{"compound": "D03 Co₃Fe", "method": "DFT (PBE)", "atomic volume [Å^3/atom]": 11.3}